DFT results

Formula & Space group & System & Method & Remark & Work function change relative to the clean surface [eV] \\
\hline
cubic W & No. 229 & atomic F adsorbate on the (110)-oriented surface, unreconstructed, with the step along [1-11], on the vicinal (5 4 -1) surface with terraces 11.6 Å wide, one F per 8.2 Å of step, with F at the step, bonded to 2 W of the step's edge & PBEsol & converged only to about 0.04 eV & 0.11 \\